Calculated properties

Formula & Symmetry & System & Method & Remark & Conduction-band effective mass [m_e] \\
\hline
BaBiSbO$_6$ & No. 149 & fixed BaBiAsO$_6$ cell & mTASK & - & 0.79 \\
Pb$_3$SnMgTe$_5$ & No. 160 & uniaxial [11$\bar{2}$0] strain of -3% & vdW-DF2 & - & 0.22 \\
GaAlPAs & No. 156 & biaxial ε$_∥$ = +1.5%, (0001) plane & WC & - & 0.09 \\
Sc2Se2Te & Immm & - & SCAN+rVV10 & - & 0.54 \\
C4H7BrINTe2 & Cc & +1% uniaxial strain along [001] & PBEsol & - & 1.96 \\
CdSbSe$_2$I & No. 12 & - & PBEsol & - & 0.23 \\
La$_2$GeBr$_2$ & No. 164 & - & rev-vdW-DF2 & - & 0.31 \\
RaSrBiSbO$_6$ & No. 216 & - & PBEsol & - & 0.31 \\
BaCaNH & No. 186 & - & r2SCAN & - & 2.89 \\
SrCa2MoN4 & Pmn21 & - & TASK & - & 1.49 \\
CuHgAlTe$_3$ & No. 8 & - & r2SCAN & - & 0.08 \\
YbIn$_2$O$_4$ & No. 12 & - & PBEsol & doubtful: it relaxed to a cell whose proportions differ from the given one's by over 8% & 0.20 \\